{"formula": "CuI doped to 10^15 cm⁻³ with zinc, grown at 280 °C in 10^−3 bar of hydrogen with the anion chemical potential a fraction 1 of the way from the anion-poor to the anion-rich limit, and subsequently annealed at 200 °C", "xc": "HSE (33% exact exchange) defect energies with mass action", "remark": "hydrogen from H2 or its compound with the anion, whichever gives it the lower chemical potential", "log₁₀ of the free-hole density n_h in cm⁻³": 20.71, "common logarithm of the compensating charge per cubic centimetre": 12.03}
{"formula": "Sc4C2PI", "sg": "R3m", "xc": "r2SCAN+rVV10", "cell volume per atom [Å³/atom]": 17.6}
{"formula": "beta-Li2O3Ti", "sg": "C2/c", "xc": "r²SCAN", "net spin moment [μ_B/atom]": 0.00}
{"formula": "CsGe4Rh4Sr(001) slab", "sg": "P4/mmm", "case": "another cut", "xc": "r²SCAN", "specific surface energy [J m⁻²]": 0.51}